MEAM (force field) run on CoNi in P6̄m2, #187, (112̄0) slab, 6.1 Å thin film finished: surface formation energy = 2.0 J/m²
PBE+D3(BJ) run on InSbSeTe₂ in R3m, #160 finished: unit-cell edge length a = 4.205 Å, lattice constant c = 57.19 Å, ρ = 6.492 g/cc, avg. NN distance rNN = 2.917 Å, mean layer spacing = 9.532 Å
HSE03 run on ordered SiAs₀.₅P₀.₅, neutral As vacancy (site 3 of 3) in a sheet, supercell size: 36 atoms finished: highest spin magnetic moment among all atomic sites = 0.144 Bohr magnetons
DFT (PBEsol) run on In₅Ga₂Sb₇ in R3m, #160, Te substituting for Sb (site 6 of 7), 14.3% Te doping finished: unit-cell edge length a = 4.560 Å, lattice constant c = 78.73 Å, mean distance between the dopant and its 4 nearest neighbours = 2.913 Å, volume change per atom = 2.533 %
PBE+D3(BJ) run on HfSSe in P3̄m1, #164, atomically thin sheet, number of layers: 3 finished: electron affinity χ = 5.1 eV
DFT (PBE) run on Ti₂NbN₃ in I4/mmm, #139, (0 0 1) slab, 12.9 Å thin film finished: surface formation energy = 1.3 J/m²
PBE+D3(BJ) run on PdTa₂S₃Se₃ in Cm, #8, atomically thin sheet, 1 monolayer finished: cleaving energy = 0.5 J/m²
DFT (PBE) run on ilmenite-type MgTiO₃ (remark: doubtful: it includes the strain energy of another functional's geometry) finished: formation energy per atom = -3.0 eV per atom [experiment: formation enthalpy = -1576.2 kJ/mol]